Computed values

## amorphous InGaZnO4, O atom (bonded to 2 In, 1 Ga and 1 Zn at 1.94 to 2.28 Å), defect-free, quenched sample 2
HSE06 on r2SCAN geometries results
remark: such values missed their lab check; a learned potential made the glass; the sign means little, as η is near 1
quadrupole coupling C_Q of ¹⁷O: 2.15 MHz